DFT results

We ran r2SCAN on Cd on Si's site in NiSi in Pnma (remark: not checked against measurements) and found that its solution energy of Cd relative to bulk Cd and bulk Si is 1.55 eV.

We ran r2SCAN on silicon-site vanadium in CoSi2 in Fm-3m (Δμi ≤ 0 and vacancy E_f ≥ 0 as the only bounds on the rich limits, no limits from other compounds) (remark: not checked against measurements) and found that its V impurity formation energy in the Co-rich limit, referenced to bulk V is -0.55 eV and its V impurity formation energy in the Si-rich limit, referenced to bulk V is 0.07 eV.

When an In_i center in Ta4N3 in I4/mmm (rock-salt (B1) derivative with ordered vacancies) is calculated with optB86b-vdW on r2SCAN geometries (remark: not checked against measurements), the solution energy of In relative to bulk In is 8.43 eV.

When an Y_Al center in RuAl in Pm-3m is calculated with PBEsol on r2SCAN geometries (remark: not checked against measurements), the solution energy of Y relative to bulk Y and bulk Al is 1.83 eV.

We ran rev-vdW-DF2 on r2SCAN+rVV10 geometries on one NH3 molecule in GeSe2 in the amorphous state (most favorable site in one cell, center to nearest glass atom 2.62 Å before insertion, shortest contact after insertion 2.25 Å for N–Ge) (remark: not checked against measurements; a learned potential made the glass) and found that its E_sol (vs. free gas, < 0 if bound) is -0.46 eV.

We ran RPBE on r2SCAN geometries on Re on Sc's site in Al3Sc in Pm-3m (remark: not checked against measurements) and found that its solution energy of Re relative to bulk Re and bulk Sc is 2.42 eV.

We ran PBEsol on rescaled r2SCAN geometries on a H_i center in Ti5Si3 in P63/mcm (H absorbed from H2 gas into its preferred site, coordinated to 6 Ti) (remark: not checked against measurements) and found that its solution energy E_sol excluding zero-point energy is -0.75 eV and its heat of solution with the ZPE correction calculated in r2SCAN is -0.75 eV.

We ran RPBE on r2SCAN geometries on a Li_Al center in IrAl in Pm-3m (remark: not checked against measurements; may not be converged with the cell's size) and found that its solution energy of Li relative to bulk Li and bulk Al is -0.13 eV.